First-principles data

Gd2Cr2O7 in I41/a was studied in r²SCAN+U, where its crystallographic density D_x equals 6.98 g/cm^3 and its energy relative to competing phases equals 58 meV atom⁻¹. BeB4O6(OH)2 in P21 was studied in r2SCAN meta-GGA, where its crystallographic density D_x equals 2.92 g/cm^3, its energy relative to competing phases equals 35 meV atom⁻¹ and its cohesive energy (E_coh) equals 6.03 eV atom⁻¹.